DFT results

S at the N position (SN) in tantalum nitride (TaN) (P63/mmc) (25% S substitution) was studied in DFT (PBE), where its lattice constant a equals 2.996 Å, its lattice constant c equals 12.35 Å, its mean distance from the doped site to its 6 nearest neighbours equals 2.513 Å and its change in volume per atom equals 9.662 %.
Within DFT (PBEsol), Ag3Pb3AuBi (Pmm2) is found to have a lattice constant a of 4.643 Å, a lattice constant b of 8.610 Å, a lattice constant c of 4.719 Å, a density of 11.89 g/cm³, a mean distance to the nearest neighbour of 2.965 Å and a mean distance from Bi to its 6 nearest neighbours of 3.294 Å.
Within DFT (PBE), Li substituting for Cu in CaCu2O3 (Pmmn) (1 in 8) is found to have a lattice constant a of 4.144 Å, a lattice constant b of 10.13 Å, a lattice constant c of 3.634 Å, a mean distance from the doped site to its 4 nearest neighbours of 2.083 Å and a change in volume per atom of -0.963 %.
ZrTa6 (R-3) was studied in DFT (PBEsol), where its lattice constant a equals 12.39 Å, its lattice constant c equals 2.870 Å, its density equals 15.36 g/cm³, its mean distance to the nearest neighbour equals 2.817 Å and its mean distance from Zr to its 8 nearest neighbours equals 2.908 Å.
F at the O position (FO) (site 4 of 6) in Mg3CdZn2O6 (P3m1) (1 in every 18 substituted) was studied in DFT (PBE), where its lattice constant a equals 3.349 Å, its lattice constant c equals 16.34 Å, its mean distance from the doped site to its 4 nearest neighbours equals 2.294 Å and its change in volume per atom equals 1.755 %.
Within DFT (PBE), Cr substituting for Mo (site 2 of 2) in MoSiC2 (P3m1) (1 in 8) is found to have a lattice constant a of 3.115 Å, a lattice constant c of 10.94 Å, a mean distance from the doped site to its 4 nearest neighbours of 1.944 Å and a change in volume per atom of -1.042 %.
Cs2SnBr2I4 (I4/mmm) was studied in DFT (PBE), where its lattice constant a equals 8.376 Å and its lattice constant c equals 11.77 Å.
P at the O position (PO) (next to 2 Al, 1 Ga and 1 In) in InGaAl2O6 (Cm) (1 in every 18 substituted) was studied in DFT (PBEsol), where its lattice constant a equals 12.74 Å, its lattice constant b equals 3.097 Å, its lattice constant c equals 6.009 Å, its mean distance from the doped site to its 4 nearest neighbours equals 2.322 Å and its change in volume per atom equals 6.154 %.
When NbP (I41md) is measured, a = 3.334, c = 11.378 Å (β, NbAs type). niobium phosphide (NbP) (I41md) was studied in DFT (PBE), where its lattice constant a equals 3.345 Å and its lattice constant c equals 11.41 Å.
2H-WSSe was studied in PBE+D3(BJ), where its lattice constant a equals 3.215 Å and its lattice constant c equals 12.44 Å.
P substituting for S in Mo2STe3 (P-3m1) (16.7% P) was studied in rev-vdW-DF2, where its lattice constant a equals 3.448 Å, its lattice constant c equals 27.23 Å, its mean distance from the doped site to its 3 nearest neighbours equals 2.438 Å and its change in volume per atom equals 0.189 %.
F at the C position (FC) (site 2 of 2) in epsilon-Fe2N-type ditungsten carbide (1 in every 9 substituted) was studied in DFT (PBEsol), where its lattice constant a equals 5.250 Å, its lattice constant c equals 4.736 Å, its mean distance from the doped site to its 6 nearest neighbours equals 2.371 Å and its change in volume per atom equals 1.635 %.